Computed values

CaMg₄Sn₃ intermetallic [#123]; r²SCAN; unscreened free-carrier plasma energy ħω_p: 1.91 eV; minimum principal-axis bare plasma energy ħω_p,min: 1.68 eV; lowest plasmon energy: 12.20 eV; αs (opaque sample): 52 %; visible light transmittance of a 10 nm film: 15 %; width of the hyperbolic region: 0.00 eV
Sr3Ag3Zn2 [Cmcm]; r²SCAN; unscreened free-carrier plasma energy ħω_p: 3.35 eV; minimum principal-axis bare plasma energy ħω_p,min: 2.55 eV; lowest plasmon energy: 4.35 eV; photon-energy span of the clear window above the plasmon: 0.00 eV; negative of the ratio of the real to the imaginary part of the permittivity at 633 nm: 0.86; αs (opaque sample): 30 %
BaRh intermetallic [#62]; r²SCAN; unscreened free-carrier plasma energy ħω_p: 1.82 eV; minimum principal-axis bare plasma energy ħω_p,min: 0.70 eV; lowest plasmon energy: 8.34 eV; αs (opaque sample): 50 %; visible light transmittance of a 10 nm film: 27 %; width of the hyperbolic region: 0.21 eV
TaW intermetallic [#227]; r²SCAN; unscreened free-carrier plasma energy ħω_p: 7.86 eV; negative of the ratio of the real to the imaginary part of the permittivity at 633 nm: 0.03; αs (opaque sample): 36 %; visible light transmittance of a 10 nm film: 21 %; average interband ε₂ between 800 and 2500 nm: 20
CaPt5B2 [Immm]; r²SCAN; unscreened free-carrier plasma energy ħω_p: 4.71 eV; minimum principal-axis bare plasma energy ħω_p,min: 4.06 eV; lowest plasmon energy: 14.78 eV; negative of the ratio of the real to the imaginary part of the permittivity at 633 nm: 0.06; αs (opaque sample): 42 %; visible light transmittance of a 10 nm film: 19 %
Sr2PdSn6 [Amm2]; r²SCAN; unscreened free-carrier plasma energy ħω_p: 4.56 eV; minimum principal-axis bare plasma energy ħω_p,min: 1.76 eV; lowest plasmon energy: 12.38 eV; negative of the ratio of the real to the imaginary part of the permittivity at 633 nm: 0.15; αs (opaque sample): 38 %; visible light transmittance of a 10 nm film: 30 %
europium beryllium phosphide EuBe₂P₂ [#164]; r²SCAN; unscreened free-carrier plasma energy ħω_p: 1.61 eV; minimum principal-axis bare plasma energy ħω_p,min: 0.86 eV; lowest plasmon energy: 16.23 eV; αs (opaque sample): 70 %; visible light transmittance of a 10 nm film: 47 %; width of the hyperbolic region: 0.00 eV
CuAg₆Au₅ intermetallic [#71]; r²SCAN; unscreened free-carrier plasma energy ħω_p: 8.10 eV; minimum principal-axis bare plasma energy ħω_p,min: 7.96 eV; negative of the ratio of the real to the imaginary part of the permittivity at 633 nm: 6.3; αs (opaque sample): 17 %; visible light transmittance of a 10 nm film: 59 %; width of the hyperbolic region: 0.00 eV